First-principles data

Compound; Theory; Stretched Mo-C bond length in the TS geometry (bond breaking) [Å]; Modulus of the imaginary harmonic frequency of the transition structure on a rigid slab [cm-1]; net adsorbate charge at the transition state from Bader analysis [e]; ZPVE correction to the forward barrier height [eV]
decomposition of adsorbed MoH(CO) to adsorbed MoH and adsorbed CO on the Mo(110) surface; rev-vdW-DF2; 3.32; 29; -0.93; -0.01